Computed values

[PBEsol] Co8Fe (space group I4/mmm), +1.6% [100] uniaxial strain: cell parameter along the c axis = 3.429 Å, ρ = 9.220 g/cm^3, mean NN distance = 2.429 Å, shortest Co–X distance (X in the first shell) = 2.417 Å, distance from cobalt to the furthest atom in its first coordination sphere = 2.541 Å, mean transverse strain ε_trans = -0.476 %
[r²SCAN] AlCuS2 (space group Fdd2): cell parameter along the c axis = 10.47 Å, ρ = 3.503 g/cm^3, mean NN distance = 2.271 Å [experiment: AlCuS2 (chalcopyrite, I-42d): density 3.47 g/cm³]
[PBEsol] Cu2UP2 (space group P-3m1), (10-10) plane strained biaxially by +0.75%: cell parameter along the c axis = 6.359 Å, ρ = 8.701 g/cm^3, mean NN distance = 2.410 Å, shortest Cu–X distance (X in the first shell) = 2.323 Å, distance from copper to the furthest atom in its first coordination sphere = 2.374 Å, out-of-plane strain normal to (10-10) = -0.604 %
[HSE06+D3] SeS (space group P1), (001) plane strained biaxially by +3%: cell parameter along the c axis = 9.205 Å, ρ = 3.005 g/cm^3, mean NN distance = 2.143 Å, shortest S–X distance (X in the first shell) = 2.031 Å, distance from sulfur to the furthest atom in its first coordination sphere = 2.205 Å, out-of-plane strain normal to (001) = -0.323 % [experiment: unstrained SeS (phase not stated): density 3.2 g/cm³]
[HSE06] AgRuF6 (space group R-3): cell parameter along the c axis = 15.22 Å, mean NN distance = 1.938 Å, shortest F–X distance (X in the first shell) = 1.863 Å, distance from fluorine to the furthest atom in its first coordination sphere = 1.863 Å
[HSE06+D3] CO2-III (space group Cmce) (remark: doubtful: two programs disagree under rev-vdW-DF2): cell parameter along the c axis = 6.561 Å
[HSE06] SrO2 (space group I4/mmm), +1% [100] uniaxial strain: cell parameter along the c axis = 6.679 Å, ρ = 4.717 g/cm^3, mean NN distance = 1.846 Å, shortest Sr–X distance (X in the first shell) = 2.607 Å, distance from strontium to the furthest atom in its first coordination sphere = 2.616 Å, mean transverse strain ε_trans = -0.287 % [experiment: unstrained SrO2 (CaC2 type, I4/mmm): c = 6.59 Å; unstrained SrO2 (I4/mmm): density 4.78 g/cm³]
[HSE06] Zn2Hg3S5 (space group R3m), (11-20) plane strained biaxially by +2%: cell parameter along the c axis = 51.05 Å, ρ = 6.168 g/cm^3, mean NN distance = 2.465 Å, shortest S–X distance (X in the first shell) = 2.359 Å, distance from sulfur to the furthest atom in its first coordination sphere = 2.565 Å, out-of-plane strain normal to (11-20) = -1.780 %
[r2SCAN+D3(BJ)] HfH2Te2 (space group C2/m) (remark: doubtful): cell parameter along the c axis = 9.146 Å
[r²SCAN] BiBa4O6 (space group R-3c), (10-10) plane strained biaxially by -2.4%: cell parameter along the c axis = 12.66 Å, ρ = 6.922 g/cm^3, mean NN distance = 2.424 Å, shortest O–X distance (X in the first shell) = 2.265 Å, distance from oxygen to the furthest atom in its first coordination sphere = 2.280 Å, out-of-plane strain normal to (10-10) = 2.335 %
[r²SCAN] Pt6Ta7 (space group R-3m), -1% [11-20] uniaxial strain: cell parameter along the c axis = 27.76 Å, ρ = 18.70 g/cm^3, mean NN distance = 2.672 Å, shortest Pt–X distance (X in the first shell) = 2.550 Å, distance from platinum to the furthest atom in its first coordination sphere = 3.178 Å, mean transverse strain ε_trans = 0.247 %
[HSE06+D3] ZrClI3 (space group P6_3mc) (remark: doubtful: two programs disagree under rev-vdW-DF2): cell parameter along the c axis = 7.103 Å